First-principles data

| Compound | Space group | Theory | Result |
|---|---|---|---|
| Na2LiPuCl6 | #146 | r²SCAN+rVV10 shifted to the HSE06 gap | zero-frequency electronic refractive index 1.64; electronic dielectric constant 2.69; n(589 nm) 1.66; long-wavelength birefringence 0.009; birefringence value (Δn) at λ = 589 nm 0.010; Abbe's number 53 |
| Li4Y3BiS8 | #166 | r²SCAN shifted to the HSE06 gap + spin-orbit coupling | zero-frequency electronic refractive index 2.49; electronic dielectric constant 6.20; n(589 nm) 2.67; long-wavelength birefringence 0.116; birefringence value (Δn) at λ = 589 nm 0.151; Abbe's number 9.9 |
| C6H8CdClO3P | #15 | r²SCAN+rVV10 shifted to the HSE06 gap | zero-frequency electronic refractive index 1.77; electronic dielectric constant 3.12; n(589 nm) 1.80; long-wavelength birefringence 0.178; birefringence value (Δn) at λ = 589 nm 0.203; Abbe's number 28 |
| Co3Mn3V2O16 | #1 | r²SCAN+U shifted to the HSE06 gap | zero-frequency electronic refractive index 2.71; electronic dielectric constant 7.34; n(589 nm) 3.02; long-wavelength birefringence 0.189; birefringence value (Δn) at λ = 589 nm 0.235; direct optical absorption onset E_onset at 1 μm⁻¹ 2.49 eV |
| ordered Ba3AsSe0.5S0.5 | #14 | r²SCAN+rVV10 shifted to the HSE06 gap | zero-frequency electronic refractive index 3.27; electronic dielectric constant 10.7; n(589 nm) 3.15; long-wavelength birefringence 0.278; birefringence value (Δn) at λ = 589 nm 0.061; direct optical absorption onset E_onset at 1 μm⁻¹ 0.57 eV |
| C10H16Cl4CuN2 | P1 | r²SCAN+rVV10 shifted to the HSE06 gap | zero-frequency electronic refractive index 1.68; electronic dielectric constant 2.84; n(589 nm) 1.72; long-wavelength birefringence 0.025; birefringence value (Δn) at λ = 589 nm 0.028; Abbe's number 23 |
| Fr3Na2F5 | I4/mmm | r²SCAN shifted to the HSE06 gap | zero-frequency electronic refractive index 1.54; electronic dielectric constant 2.36; n(589 nm) 1.55; long-wavelength birefringence 0.005; birefringence value (Δn) at λ = 589 nm 0.006; Abbe's number 73 |
| CoGaAlO4 | P4122 | r²SCAN+U shifted to the HSE06 gap | zero-frequency electronic refractive index 1.87; electronic dielectric constant 3.49; n(589 nm) 1.90; long-wavelength birefringence 0.014; birefringence value (Δn) at λ = 589 nm 0.016; Abbe's number 45 |